First-principles data

MgSi2 [R-3m], neutral Mg vacancy, 48-atom cell
functional: PBEsol
remark: doubtful
density of states N(E) averaged over approximately E_F ± 0.4 eV: 0.247 states/eV per atom

C2 Ge1 Si2 Sn1 [P3m1], neutral Sn antisite on the Ge site, simulation box of 24 atoms
functional: PBE
density of states N(E) averaged over approximately E_F ± 0.4 eV: 0.171 states/eV per atom

CdSn5O6 [Pm], N substituting for O (site 3 of 6), 16.7% N
functional: r2SCAN+rVV10
density of states N(E) averaged over approximately E_F ± 0.4 eV: 0.147 states/eV per atom

hafnium zirconium nitride HfZrN₂ [P4/mmm], Pb incorporated on the Zr sublattice, 6.25% Pb-doped, under +1% (001) epitaxial strain
functional: PBEsol
density of states N(E) averaged over approximately E_F ± 0.4 eV: 0.322 states/eV per atom

SnCoO2 [R-3m], In substituting for Sn, 1 in 7
functional: PBEsol
remark: doubtful
density of states N(E) averaged over approximately E_F ± 0.4 eV: 0.275 states/eV per atom

Ge3Sn [P-4m2], Al substituting for Ge (next to 4 Ge), 16.7% Al
functional: PBEsol
density of states N(E) averaged over approximately E_F ± 0.4 eV: 0.341 states/eV per atom

C1 Hf1 Si1 Ti1 [Pm], Ga incorporated on the Si sublattice (6-fold site), 1 out of 8
functional: r2SCAN+SOC
density of states N(E) averaged over approximately E_F ± 0.4 eV: 0.393 states/eV per atom

Nb2 S1 Se3 [P3m1], neutral vacancy on the Se sublattice (site 3 of 3), simulation box of 24 atoms
functional: PBE+D3(BJ)
remark: doubtful
density of states N(E) averaged over approximately E_F ± 0.4 eV: 0.581 states/eV per atom

zirconium molybdenum titanium sulfide ZrMoTi₆S₁₆ [Immm]
functional: PBEsol
density of states N(E) averaged over approximately E_F ± 0.4 eV: 0.360 states/eV per atom

LuReNiAl [F-43m], neutral Ni-on-Lu antisite, 32-atom cell
functional: PBEsol
density of states N(E) averaged over approximately E_F ± 0.4 eV: 0.816 states/eV per atom

Nb2S3Se [P3m1]
functional: LDA
remark: doubtful
density of states N(E) averaged over approximately E_F ± 0.4 eV: 0.691 states/eV per atom

Si5C [P3m1], P substituting for C, 1 in 4
functional: PBEsol
density of states N(E) averaged over approximately E_F ± 0.4 eV: 0.117 states/eV per atom

AgY intermetallic [Pm-3m], neutral vacancy on the Ag sublattice, simulation box of 32 atoms
functional: PBEsol
density of states N(E) averaged over approximately E_F ± 0.4 eV: 0.864 states/eV per atom

C1 N1 Nb2 [P-6m2], Sb incorporated on the Nb sublattice, doped with 12.5% antimony
functional: revTPSS
remark: doubtful
density of states N(E) averaged over approximately E_F ± 0.4 eV: 0.464 states/eV per atom

Li₂Sn₅ intermetallic [P4/mbm], Bi incorporated on the Sn sublattice (site 2 of 2), doped with 10% bismuth
functional: PBE
remark: doubtful
density of states N(E) averaged over approximately E_F ± 0.4 eV: 0.324 states/eV per atom

niobium(IV) pyrophosphate (NbP₂O₇) [Pa-3], Bi incorporated on the Nb sublattice, 1 out of 4
functional: LDA
remark: doubtful
density of states N(E) averaged over approximately E_F ± 0.4 eV: 0.248 states/eV per atom